compound, symmetry, method, electrical resistivity at 300 K [micro-ohm cm]
Ni2InSb, P-6m2, PBEsol, 7.2
TaSiP, P4/nmm, PBEsol, 38.8